Formula  Symmetry  Case  Functional  Remark  Calculated E_gap [eV]  measured
AgGaTe2  P21/c  (100) surface, 7.6 Å film  HSE  -  2.25  bulk AgGaTe2 (chalcopyrite, I-42d): band gap 1.32 eV (300 K)
Al4Cu5Ni  Cm  -  HSE  -  0.00  -
CuAg2SbSe4  I-42m  -  HISS  doubtful  0.38  -
silica  P6322  -  GGA-PBEsol  -  5.47  SiO2 (phase not stated): band gap 9.0 eV (300 K)
FeNbScSiGe  Cm  -  HISS+SOC  -  0.00  -
SrCa2PSb  P4mm  -  HSE  -  2.06  -
Zr2MgN(11-20)  R3m  thickness t = 6.5 Å  HSE  -  0.00  -
Au3Lu(100)  Pmmn  thickness t = 4.9 Å  WC  -  0.00  -
Au5Sc  -  (010) slab, ≈8 Å thick, Au → Ni substitution at the outermost Au sites  GGA-PBEsol  -  0.00  -
Pd4Cr(110)  I4/m  thickness t = 8.6 Å  HSE  not the ground state  0.00  -
MnSrSb2(101)  P4/nmm  thickness t = 12.2 Å  HSE  not the ground state  0.00  -
Bi2SrO6(11-20)  P-31m  thickness t = 8.4 Å  HSE06@PBE  -  2.30  bulk Bi2SrO6 (P-31m): optical gap 2.0 eV (diffuse reflectance)
PtBa2(11-20)  R-3m  thickness t = 9.0 Å  HSE  -  0.00  -
Pt3Ni2Ru  Amm2  -  GGA-PBEsol  -  0.00  -
SrGaBi  Pnma  (100) surface, 12.5 Å film  HSE  -  0.00  -
PbSnAlNaO6  R3  -  TASK  -  1.69  -
MnAuZn2  I-4m2  (100) surface, 8.0 Å film  HSE  -  0.00  -
potassium manganese fluoride  -  (100) slab, thickness: approx. 9 Å  r²SCAN  not the ground state  2.16  -
AuCsS  Cmcm  -  HSE  -  2.76  -
Ga2AsBi(110)  I-42d  thickness t = 6.4 Å  HSE  -  0.42  -
Ga4Al3InAs6Sb2  Cm  -  HSE  -  0.95  -
NaAuO2  Cmcm  -  HISS  -  3.85  -
Y5CS5(100)  C2/m  thickness t = 5.7 Å  GGA-PBEsol  -  0.00  -
HgIn4Se3(110)  Pmn21  thickness t = 12.0 Å  HSE  -  0.72  -
Ta3MoGa2C2  P3m1  -  HISS+SOC  -  0.00  -
Ga2Cu4Au5(100)  C2/m  thickness t = 8.6 Å  HSE  -  0.00  -
hcp Ba  P63/mmc  (10-10) surface, 15.0 Å film  HSE03  -  0.00  bulk Ba (bcc, Im-3m): band gap 0 eV (a metal, no gap)
MoTiSi(10-10)  P-62m  thickness t = 11.9 Å  HSE12s  -  0.00  -
Mg6SeS2Te3  P31m  -  HSE  -  2.45  -
AgPt(010)  Pmmn  thickness t = 11.8 Å  HSEsol+SOC  -  0.00  -
Al5Pt2Co2Ru  Amm2  -  PBEsol+DMFT  -  0.00  -
Cs4Pb4I3Cl9  Pm  -  r²SCAN  -  3.03  -